Mg4Se3S (space group #221); r²SCAN+rVV10; calculated bandgap: 2.6 eV
CsThIr3Ge3 (space group P4/nmm); r²SCAN+rVV10; volume: 24 Å³ per atom